At the DFT (r2SCAN) level, FeV5W4 [No. 123] shows a spectral reflectance R(λ) at 450 nm of 53 %, a spectral reflectance R(λ) at 550 nm of 56 %, a spectral reflectance R(λ) at 633 nm of 59 % and a spectral reflectance R(λ) at 650 nm of 60 %.